DFT results

Task: estimate the r2SCAN meta-GGA result for an O atom (bonded to 3 In; 3.15 Å from the defect) at an O vacancy holding two H (charge 0; as two H on metals; the missing O was bonded to 1 In and 3 Zn; nearest metals In at 2.0 Å, Zn at 2.1 Å, Zn at 2.1 Å, Zn at 2.3 Å and In at 3.3 Å) in amorphous InZnO_x (In/Zn = 1/3) (remark: not checked against measurements; a learned potential made the glass; with the core hole its sign may differ).
Answer: initial-state O 1s binding-energy shift (relative to its element's mean in the defect-free film) -0.28 eV and initial-state O 1s binding-energy shift (relative to the same atom without the defect) 0.03 eV

Task: estimate the r2SCAN meta-GGA result for an O atom (bonded to 3 Ga; 3.65 Å from the defect) at an O vacancy holding two H (charge +2; as one H on metal and a hydroxyl; the missing O was bonded to 3 Ga; nearest metals Ga at 1.9 Å, Ga at 2.0 Å, Ga at 2.1 Å, Zn at 3.0 Å and Ga at 3.1 Å) in amorphous GaZnO_x (Ga/Zn = 5/1) (remark: not checked against measurements; a learned potential made the glass; without the cell's charged background, about 0.2 eV higher per unit of positive charge; with the core hole its sign may differ).
Answer: initial-state O 1s binding-energy shift (relative to its element's mean in the defect-free film) -0.33 eV and initial-state O 1s binding-energy shift (relative to the same atom without the defect) 0.02 eV